Computed values

According to r²SCAN+SOC, VMnAl (space group P4/nmm) has a Mn orbital moment for magnetization along the c axis of 0.014 μB and a Mn orbital magnetic moment (spin quantization axis along a) of 0.012 μB.
At the r²SCAN+SOC level, Tl3Mn2GeCl9 (space group P-3m1) shows a Mn orbital moment for magnetization along the c axis of 0.005 μB and a Mn orbital magnetic moment (spin quantization axis along a) of 0.005 μB.
At the r²SCAN+SOC level, Mn2NiRh9 (space group P4/mmm) shows a Mn orbital moment for magnetization along the c axis of 0.022 μB and a Mn orbital magnetic moment (spin quantization axis along a) of 0.026 μB.
At the r²SCAN+SOC level, RaLa2MnS5 (space group I4/mcm) shows a Mn orbital moment for magnetization along the c axis of 0.006 μB and a Mn orbital magnetic moment (spin quantization axis along a) of 0.008 μB.
According to r²SCAN+SOC, Sc2VCo3 (space group P63/mmc) has a Co orbital moment for magnetization along the c axis of 0.024 μB and a Co orbital magnetic moment (spin quantization axis along a) of 0.027 μB.
According to r²SCAN+SOC, Mn4FeZnN2 (space group P-6m2) has a Fe orbital moment for magnetization along the c axis of 0.043 μB and a Fe orbital magnetic moment (spin quantization axis along a) of 0.054 μB.
At the r²SCAN+SOC level, Sc2MgFe (space group P4/mmm) shows a Fe orbital moment for magnetization along the c axis of 0.051 μB and a Fe orbital magnetic moment (spin quantization axis along a) of 0.053 μB.
According to r²SCAN+SOC, SrRh3Cu2 (space group P6/mmm) has a Rh orbital moment for magnetization along the c axis of 0.056 μB and a Rh orbital magnetic moment (spin quantization axis along a) of 0.071 μB.
According to r²SCAN+SOC, CrGeON (space group Pmc21) has a Cr orbital moment for magnetization along the b axis of -0.007 μB and a Cr orbital magnetic moment (spin quantization axis along a) of -0.011 μB.
According to r²SCAN+SOC, Zr2Fe3Ru (space group P63/mmc) has a Zr orbital moment for magnetization along the c axis of -0.023 μB, a Fe orbital moment for magnetization along the c axis of 0.050 μB, a Ru orbital moment for magnetization along the c axis of 0.042 μB, a Zr orbital magnetic moment (spin quantization axis along a) of -0.018 μB, a Fe orbital magnetic moment (spin quantization axis along a) of 0.059 μB and a Ru orbital magnetic moment (spin quantization axis along a) of 0.012 μB.
According to r²SCAN+SOC, Sc3FeRh4 (space group P4/mmm) has a Fe orbital magnetic moment (spin quantization axis along a) of 0.061 μB.
At the r²SCAN+SOC level, RbFeCl4 (space group Pnma) shows a Fe orbital moment for magnetization along the b axis of 0.028 μB and a Fe orbital moment for magnetization along the c axis of 0.028 μB.
According to r²SCAN+SOC, MnCu3 (space group Pmmn) has a Mn orbital moment for magnetization along the b axis of 0.011 μB and a Mn orbital magnetic moment (spin quantization axis along a) of 0.012 μB.
At the r²SCAN+SOC level, YCr2Fe10 (space group Immm) shows an Y orbital moment for magnetization along the c axis of -0.009 μB, a Cr orbital moment for magnetization along the c axis of -0.030 μB, an Y orbital moment for magnetization along the b axis of -0.006 μB and a Cr orbital moment for magnetization along the b axis of -0.016 μB.
According to r²SCAN+SOC, HfMn2Ge2 (space group I4/mmm) has a Mn orbital moment for magnetization along the c axis of 0.020 μB, a Hf orbital magnetic moment (spin quantization axis along a) of -0.028 μB and a Mn orbital magnetic moment (spin quantization axis along a) of 0.038 μB.
According to r²SCAN+SOC, Sc2FeAl (space group P4/mmm) has a Fe orbital moment for magnetization along the c axis of 0.052 μB and a Fe orbital magnetic moment (spin quantization axis along a) of 0.057 μB.
At the r²SCAN+SOC level, CrCoNi (space group Imm2) shows an orbital magnetic moment of chromium with spins along [1 0 0.44] of -0.001 μB, an orbital magnetic moment of cobalt with spins along [1 0 0.44] of 0.068 μB, an orbital magnetic moment of nickel with spins along [1 0 0.44] of 0.005 μB and a Cr orbital moment for magnetization along the b axis of -0.003 μB.
According to r²SCAN+SOC, Mn2Al5 (space group C2/m) has an orbital magnetic moment of manganese with spins along [1 0 0.08] of 0.021 μB and an orbital magnetic moment of manganese with spins along [0.10 0 1] of 0.017 μB.
At the r²SCAN+SOC level, CrCoNi2 (space group Pmmn) shows a Cr orbital moment for magnetization along the c axis of 0.002 μB, a Ni orbital moment for magnetization along the c axis of 0.016 μB, a Cr orbital magnetic moment (spin quantization axis along a) of 0.003 μB, a Co orbital magnetic moment (spin quantization axis along a) of 0.070 μB and a Ni orbital magnetic moment (spin quantization axis along a) of 0.018 μB.
At the r²SCAN+SOC level, CrHfTe4 (space group P2/m) shows an orbital magnetic moment of chromium with spins along [1 0 0.84] of 0.037 μB, an orbital magnetic moment of hafnium with spins along [1 0 0.84] of 0.005 μB, a Cr orbital moment for magnetization along the b axis of 0.038 μB and a Hf orbital moment for magnetization along the b axis of 0.008 μB.
At the r²SCAN+SOC level, KHgCrF6 (space group P-31c) shows an orbital magnetic moment of chromium with spins along [−0.02 0 1] of -0.027 μB.
According to r²SCAN+SOC, V2MnRh3 (space group Cmmm) has a Mn orbital moment for magnetization along the b axis of 0.017 μB and a Mn orbital moment for magnetization along the c axis of 0.016 μB.
According to r²SCAN+SOC, MgMnPt6 (space group P4/mmm) has a Mn orbital moment for magnetization along the c axis of 0.023 μB and a Mn orbital magnetic moment (spin quantization axis along a) of 0.026 μB.
According to r²SCAN+SOC, BaCrPdAs2 (space group I-4m2) has a Cr orbital moment for magnetization along the c axis of -0.033 μB, an As orbital moment for magnetization along the c axis of 0.000 μB, a Cr orbital magnetic moment (spin quantization axis along a) of -0.009 μB and an As orbital magnetic moment (spin quantization axis along a) of 0.004 μB.